First-principles data

| Crystal | Space group | System | Functional | Remark | Result | experiment |
|---|---|---|---|---|---|---|
| ScGa2AlN4 | Cmmm | neutral Al vacancy, 32-atom cell, from the pure elements | SCAN+rVV10 | doubtful: it includes the strain energy of another functional's geometry | defect formation energy 8.98 eV | - |
| orthorhombic Nb2PtRh5 | Fmm2, no. 42 | close dopant pair | hybrid DFT (HSE06) | doubtful: it includes the strain energy of another functional's geometry | interaction energy of the pair (negative for attraction) 0.166 eV | - |
| monoclinic La3CuO6 | P2/m, no. 10 | - | hybrid DFT (HSE06) | - | shortest distance between two atoms 1.846 Å | - |
| trigonal ScAu2AgGa2 | P-3m1, no. 164 | (11-20) face, t_film = 6.7 Å | hybrid DFT (HSE06) | - | calculated band gap 0.00 eV | - |
| trigonal AlAsSiS | P3m1, no. 156 | atomically thin sheet, number of layers: 2 | HSE06+D3 | - | mean electron mass 0.67 electron masses | - |
| tetragonal WCo8 | I4/mmm, no. 139 | - | PBEsol+DMFT | - | largest lasting moment of a d shell in the paramagnet 0.552 μB; largest instantaneous moment of a d shell 1.563 μB | - |
| rhombohedral Pd3S8 | R-3, no. 148 | nitrogen atom occupying a sulfur lattice site (4-fold site), 1 of 24 replaced | DFT (r2SCAN) | - | substitution energy 1.55 eV | - |
| rhombohedral Zn8STe7 | R3m, no. 160 | - | hybrid DFT (HSE06) | - | lattice constant a 4.290 Å; lattice constant c 83.90 Å | - |
| hexagonal RbMo3S3 | P6_3/m, no. 176 | cesium atom occupying a rubidium lattice site, 1 of 4 replaced | PET-OMat-S (machine-learned potential) | - | substitution energy -0.10 eV | - |
| tetragonal TaW3 | P4/mmm, no. 123 | niobium atom occupying a tungsten lattice site (next to 8 W), 1 of 24 replaced | MACE-MPA-0 (machine-learned potential) | - | substitution energy -0.05 eV | - |
| LaTiO3 | R-3c | N substituting for O, 1 in 18 | MS1 | doubtful: it includes the strain energy of another functional's geometry | substitution energy 2.12 eV | - |
| PtCu3 | Pm-3m | Ni substituting for Pt, 1 in 8 | DFT (r2SCAN) | - | lattice constant a 3.668 Å; mean distance from the doped site to its 12 nearest neighbours 2.546 Å; change in volume per atom -1.233 % | - |
| monoclinic RbAg3Se2 | C2/m, no. 12 | (100) face, t_film = 15.0 Å | DFT-PBEsol | - | density of states within about 0.2 eV of the Fermi level 0.059 states/eV per atom | - |
| CaFePN | P4/nmm | Zr substituting for Ca, 1 in 8 | hybrid DFT (HSE06) | - | density of states within about 0.4 eV of the Fermi level 0.188 states/eV per atom | - |
| orthorhombic InGa7AsP7 | Pmm2, no. 25 | close dopant pair | PBEsol+D3 | doubtful: it includes the strain energy of another functional's geometry | interaction energy of the pair (negative for attraction) 0.001 eV | - |
| tetragonal Pt8In | I4/mmm, no. 139 | (001) face, t_film = 7.9 Å | PET-MAD-S 1.6 (machine-learned potential) | - | surface energy 1.85 J/m² | - |
| monoclinic YCuAs2 | C2/m, no. 12 | - | DFT (r2SCAN) | - | lattice constant a 5.487 Å; lattice constant b 5.487 Å; lattice constant c 10.33 Å | - |
| trigonal In6P2As3Sb | P3m1, no. 156 | nitrogen atom occupying a phosphorus lattice site (site 1 of 2), 1 of 6 replaced | DFT-PBEsol | - | substitution energy 1.49 eV | - |
| orthorhombic Gd3InO6 | Cmc2_1, no. 36 | neutral antisite indium on the gadolinium sublattice (site 1 of 2), calculated in a cell of 40 atoms | DD-PBE0 | - | calculated widest gap near the Fermi level 3.951 eV; calculated gap between filled and empty levels 3.951 eV; net spin moment of the cell 77 μB; largest spin moment on one atom 6.929 μB | - |
| rhombohedral WSi4C5 | R3m, no. 160 | tin atom occupying a silicon lattice site (site 4 of 4), 1 of 16 replaced | DFT-PBEsol | doubtful: the cells may differ in a second way, such as a distortion that only some of them made, so their differences needn't come from the stated change | substitution energy 2.82 eV | - |
| 4H-silicon carbide | P6_3mc, no. 186 | - | PBE0 | - | calculated widest gap near the Fermi level 3.890 eV; calculated gap between filled and empty levels 3.890 eV | band gap 3.26 eV (4H, indirect) |
| tetragonal Co2PdSi2 | P4/mbm, no. 127 | - | DFT-PBEsol | - | elastic constant C33 415.1 GPa; elastic constant C44 80.87 GPa; Poisson's ratio (Hill average) 0.317; longitudinal speed of sound in a polycrystal 6.646 km/s; transverse speed of sound in a polycrystal 3.441 km/s; elastic Debye temperature 508.6 K | - |
| tetragonal BaCu2InSe4 | I-42m, no. 121 | - | DFT-PBEsol | - | volume 24.5 Å³ per atom | - |
| Sr2ScSbO6 | - | (010)-oriented film, ca. 11 Å thick, outermost oxygen exchanged for sulfur | hybrid DFT (HSE06) | - | calculated band gap 2.20 eV | - |